{"compound": "CrFe2Ir9", "space_group": "P-3m1", "method": "BLYP", "remark": "doubtful: it includes the strain energy of another functional's geometry", "energy of mixing ΔE_mix (reference states: FeIr3 and CrIr3, both in space group Pm-3m) [meV/atom]": -2.473}